First-principles data

Mn5ZnGa4 in P-1, gap: HSE06, wavelength: 193, period: 100, width: 30, height: 150
functional: Meep, on r²SCAN
ER of the wire-grid polarizer (WGP) at 193 nm: 20.3 dB
WGP transmission T (λ = 193 nm): 33 %

Ti2VO5 in C2/c, gap: HSE06, wavelength: 193, period: 100, width: 30, height: 300
functional: Meep, on r²SCAN+U with the gap of HSE06
remark: a lower bound
ER of the wire-grid polarizer (WGP) at 193 nm: 59.1 dB

trigonal Sr₃CaIr₂O₉ in P3̄m1, #164
functional: Meep, on r²SCAN
ER of the wire-grid polarizer (WGP) at 193 nm: 20.7 dB
WGP transmission T (λ = 193 nm): 35 %

cubic GaSb
functional: Meep, on r²SCAN+rVV10 with the gap of HSE06
ER of the wire-grid polarizer (WGP) at 193 nm: 14.2 dB
WGP transmission T (λ = 193 nm): 33 %

Mn3Nb6O11 in P-3m1, gap: G0W0, wavelength: 193, period: 100, width: 30, height: 150
functional: Meep, on r²SCAN+U with the gap of VASP's G0W0 from r²SCAN
ER of the wire-grid polarizer (WGP) at 193 nm: 33.6 dB
WGP transmission T (λ = 193 nm): 29 %

cubic In₄Sb₃As in P4̄3m, #215
functional: Meep, on r²SCAN+rVV10
ER of the wire-grid polarizer (WGP) at 193 nm: 10.1 dB
WGP transmission T (λ = 193 nm): 28 %

tetragonal Cu₂GaAlSe₄ in I4̄, #82
functional: Meep, on r²SCAN with the gap of HSE06
ER of the wire-grid polarizer (WGP) at 193 nm: 33.8 dB
WGP transmission T (λ = 193 nm): 25 %

orthorhombic NdGeF in Cmcm, #63
functional: Meep, on r²SCAN
ER of the wire-grid polarizer (WGP) at 193 nm: 16.2 dB
WGP transmission T (λ = 193 nm): 28 %